Computed values

With HSE06 + SOC, we obtain for Bi2Sn2Se5 (space group P-3m1) an intrinsic electrical conductivity in the a direction divided by the relaxation time at 300 K of 0.12 ×10¹⁸ per Ω m s, an intrinsic electrical conductivity in the a direction divided by the relaxation time at 600 K of 1.4 ×10¹⁸ per Ω m s, an intrinsic electrical conductivity in the a direction divided by the relaxation time at 900 K of 4.0 ×10¹⁸ per Ω m s, an intrinsic electrical conductivity in the c direction divided by the relaxation time at 300 K of 0.10 ×10¹⁸ per Ω m s, an intrinsic electrical conductivity in the c direction divided by the relaxation time at 600 K of 0.91 ×10¹⁸ per Ω m s and an intrinsic electrical conductivity in the c direction divided by the relaxation time at 900 K of 2.1 ×10¹⁸ per Ω m s.
With HSE06 + SOC, we obtain for orthorhombic Ca₃Ga₅ (space group Cmcm, #63) an intrinsic electrical conductivity in the c direction divided by the relaxation time at 300 K of 130 ×10¹⁸ per Ω m s, an intrinsic electrical conductivity in the c direction divided by the relaxation time at 600 K of 130 ×10¹⁸ per Ω m s and an intrinsic electrical conductivity in the c direction divided by the relaxation time at 900 K of 130 ×10¹⁸ per Ω m s.
With HSE06 + SOC, we obtain for tetragonal Ag₃InGa₂Se₆ (space group I4̄, #82) a 900 K conductivity-to-relaxation-time ratio (undoped) of 0.0027 ×10¹⁸ per Ω m s.
Calculations on Ba3V2S8 (space group R-3m) with r2SCAN + SOC yield an intrinsic electrical conductivity in the a direction divided by the relaxation time at 900 K of 0.0020 ×10¹⁸ per Ω m s and an intrinsic electrical conductivity in the c direction divided by the relaxation time at 900 K of 0.0010 ×10¹⁸ per Ω m s.